Computed values

## C11H16N4O [P-1]
r2SCAN+rVV10 results
average partial charge on carbon by Bader partitioning: 0.27 e
average partial charge on hydrogen by Bader partitioning: 0.09 e
average partial charge on oxygen by Bader partitioning: -1.17 e
average partial charge on nitrogen by Bader partitioning: -0.81 e

## orthorhombic PrZn2 [Imma]
r2SCAN results
average partial charge on praseodymium by Bader partitioning: 1.33 e
average partial charge on zinc by Bader partitioning: -0.66 e

## V3CoNi2 [P4/mmm]
r2SCAN results
average partial charge on vanadium by Bader partitioning: 0.80 e
average partial charge on cobalt by Bader partitioning: -0.82 e
average partial charge on nickel by Bader partitioning: -0.80 e

## orthorhombic NbNiAs2 [Pnma]
r2SCAN results
average partial charge on niobium by Bader partitioning: 1.25 e
average partial charge on nickel by Bader partitioning: 0.04 e
average partial charge on arsenic by Bader partitioning: -0.64 e

## monoclinic Sb2TeS2 [C2/m]
r2SCAN+rVV10 results
average partial charge on antimony by Bader partitioning: 1.00 e
average partial charge on tellurium by Bader partitioning: -0.43 e
average partial charge on sulfur by Bader partitioning: -0.78 e

## orthorhombic ScSi2 [Cmcm]
r2SCAN results
average partial charge on scandium by Bader partitioning: 1.48 e
average partial charge on silicon by Bader partitioning: -0.74 e

## triclinic C28H32N6 [P-1]
r2SCAN+rVV10 results
average partial charge on carbon by Bader partitioning: 0.21 e
average partial charge on hydrogen by Bader partitioning: 0.04 e
average partial charge on nitrogen by Bader partitioning: -1.22 e

## orthorhombic GdNiGe3 [Cmmm]
r2SCAN results
average partial charge on gadolinium by Bader partitioning: 1.54 e
average partial charge on nickel by Bader partitioning: -0.51 e
average partial charge on germanium by Bader partitioning: -0.34 e

## tetragonal Ru2PdZn9 [P4/mmm]
r2SCAN results
average partial charge on ruthenium by Bader partitioning: -0.53 e
average partial charge on palladium by Bader partitioning: -0.59 e
average partial charge on zinc by Bader partitioning: 0.18 e

## monoclinic K3TmY2S6 [C2/m]
r2SCAN+rVV10 results
average partial charge on potassium by Bader partitioning: 0.80 e
average partial charge on thulium by Bader partitioning: 1.99 e
average partial charge on yttrium by Bader partitioning: 2.04 e
average partial charge on sulfur by Bader partitioning: -1.41 e

## orthorhombic La3Cu3In [Cmcm]
r2SCAN results
average partial charge on lanthanum by Bader partitioning: 1.19 e
average partial charge on copper by Bader partitioning: -0.89 e
average partial charge on indium by Bader partitioning: -0.89 e

## orthorhombic SrCaGa [Pnma]
r2SCAN results
average partial charge on strontium by Bader partitioning: 1.09 e
average partial charge on calcium by Bader partitioning: 1.10 e
average partial charge on gallium by Bader partitioning: -2.18 e

## orthorhombic CaCr2S4 [Imma]
r2SCAN results
average partial charge on calcium by Bader partitioning: 1.49 e
average partial charge on chromium by Bader partitioning: 1.41 e
average partial charge on sulfur by Bader partitioning: -1.08 e

## monoclinic CsLaSnSe3 [P21/m]
r2SCAN+rVV10 results
average partial charge on cesium by Bader partitioning: 0.80 e
average partial charge on lanthanum by Bader partitioning: 1.84 e
average partial charge on tin by Bader partitioning: 0.72 e
average partial charge on selenium by Bader partitioning: -1.12 e

## monoclinic La2AlCrO6 [C2/m]
r2SCAN+U results
average partial charge on lanthanum by Bader partitioning: 2.14 e
average partial charge on aluminum by Bader partitioning: 2.59 e
average partial charge on chromium by Bader partitioning: 1.86 e
average partial charge on oxygen by Bader partitioning: -1.46 e

## orthorhombic SrBi5 [Cmmm]
r2SCAN+rVV10 results
average partial charge on strontium by Bader partitioning: 1.33 e
average partial charge on bismuth by Bader partitioning: -0.27 e